Calculated properties

At the GGA-PBE level, Mo3Nb (Pm-3m, no. 221) shows a formation energy of 0.42 eV atom⁻¹.
At the rev-vdW-DF2 level, MoReSe4 (P2_1/m, no. 11) (remark: doubtful: it includes the strain energy of another functional's geometry) shows a formation energy of -0.42 eV atom⁻¹.
According to MACE-MPA-0 (machine-learned potential), CoFeMn (P3m1, no. 156) has a formation energy of 0.05 eV atom⁻¹.
According to rSCAN, Sn3C6Si (R3m, no. 160) (remark: doubtful: it includes the strain energy of another functional's geometry) has a formation energy of 1.44 eV atom⁻¹.
According to r²SCAN, Ga10Mn2HfSr (Pmmm, no. 47) (remark: doubtful: it includes the strain energy of another functional's geometry) has a formation energy of -0.12 eV atom⁻¹.
According to PET-OMAD-S (machine-learned potential), NaCdC12 (P6/mmm) has a formation energy of 0.02 eV atom⁻¹.
At the r²SCAN level, Cu3Mg3S5Se (P3m1, no. 156) shows a formation energy of -0.88 eV atom⁻¹.
At the r²SCAN level, NbTaLuLaO8 (P2, no. 3) shows a formation energy of -3.50 eV atom⁻¹.